{"formula": "Ta2NiIrPt2Zn2", "sg": "C222", "xc": "PBEsol", "density of states within about 0.4 eV of the Fermi energy [states/eV per atom]": 0.527, "largest normal-mode wavenumber at the simulation cell's Brillouin-zone center [1/cm]": 225.6, "energy relative to the composition-weighted average of TaIrPtZn and TaNiPtZn in their I-4m2 forms [meV atom⁻¹]": 1.980}
{"formula": "Zr2O", "sg": "Pnnm", "xc": "LDA", "density of states within about 0.4 eV of the Fermi energy [states/eV per atom]": 0.524}
{"formula": "HfNbRuZn", "sg": "I4/mmm", "xc": "r²SCAN", "density of states within about 0.4 eV of the Fermi energy [states/eV per atom]": 0.733, "largest normal-mode wavenumber at the simulation cell's Brillouin-zone center [1/cm]": 218.0, "energy relative to the composition-weighted average of Hf2RuZn and Nb2RuZn in their P4/mmm forms [meV atom⁻¹]": 51.13}
{"formula": "Ba2CuPdSn6", "sg": "Amm2", "xc": "r2SCAN+SOC", "density of states within about 0.4 eV of the Fermi energy [states/eV per atom]": 0.331}
{"formula": "B2 RhIn", "xc": "PBEsol", "density of states within about 0.4 eV of the Fermi energy [states/eV per atom]": 0.510}
{"formula": "FeN", "sg": "I4/mmm", "xc": "PBEsol+SOC", "density of states within about 0.4 eV of the Fermi energy [states/eV per atom]": 1.145, "largest single-site spin moment (m_max) [μB]": 1.964, "largest absolute orbital contribution to an atom's magnetic moment [μB]": 0.038}
{"formula": "FeCu3", "sg": "P4/mmm", "xc": "LDA (VWN)", "density of states within about 0.4 eV of the Fermi energy [states/eV per atom]": 1.077, "largest single-site spin moment (m_max) [μB]": 2.610}
{"formula": "La3SbBiAs", "sg": "C2/c", "xc": "HISS", "density of states within about 0.4 eV of the Fermi energy [states/eV per atom]": 0.076, "largest normal-mode wavenumber at the simulation cell's Brillouin-zone center [1/cm]": 154.7}
{"formula": "Sc2PdZn", "sg": "P4/mmm", "xc": "SOGGA11", "density of states within about 0.4 eV of the Fermi energy [states/eV per atom]": 0.718}
{"formula": "MnCrAlB2", "sg": "C2/m", "xc": "WC", "density of states within about 0.4 eV of the Fermi energy [states/eV per atom]": 0.471}
{"formula": "LuPtSi", "sg": "Pnma", "xc": "LDA", "density of states within about 0.4 eV of the Fermi energy [states/eV per atom]": 0.387}
{"formula": "Y6Co4NiPd", "sg": "I4/mmm", "case": "+2.4% uniaxial strain along [100]", "xc": "r²SCAN", "density of states within about 0.4 eV of the Fermi energy [states/eV per atom]": 0.469, "spin polarisation near the Fermi level [%]": 19.61, "largest single-site spin moment (m_max) [μB]": 1.380, "strain energy per atom [meV atom⁻¹]": 4.254, "applied uniaxial stress (σ > 0 for tension) [GPa]": 2.789}